Calculations on an O atom (bonded to 2 In, 1 Ga and 1 Zn at 1.93 to 2.20 Å) in a-InGaZnO4 (defect-free, melt-quenched sample 7) with HSE06 on r2SCAN geometries (remark: such values missed their lab check; a learned potential made the glass) yield a ¹⁷O quadrupolar coupling constant C_Q of 2.83 MHz.